Calculated properties

r²SCAN ΔSCF on r²SCAN+rVV10 geometries run on amorphous SiO2 bearing 4.1 OH groups per square nanometer, C atom (in a molecule with no bond to the surface; bonded to H, 2 C and Ru; C-C 1.43 to 1.52 Å, C-Ru 2.18 Å; one of 4 alike) of intact adsorbed (benzene)(1,3-cyclohexadiene)ruthenium, surface coverage 0.69 nm⁻² (remark: its lab check passed, but had no case like this; one small patch, and a learned potential made the glass; the surface is metastable, as it has a lower form) finished: binding energy Eb of the carbon 1s level with respect to the vacuum level of the surface without adsorbates (calibrated to one measured line) = 289.27 eV